Computed values

Task: estimate the MACE-MPA-0 (machine-learned potential) result for Cd2Hg3Se3Te2 (R3m, no. 160).
Answer: bulk modulus 37 GPa

Task: estimate the PBEsol result for VCoSi (F-43m, no. 216).
Answer: bulk modulus 210 GPa

Q: What does PET-MAD-S 1.6 (machine-learned potential) give for Rb2FCl (P4/mmm, no. 123)?
A: The bulk modulus is 20 GPa.

Task: estimate the PET-OMat-S (machine-learned potential) result for SnGe (C2/m, no. 12).
Answer: bulk modulus 48 GPa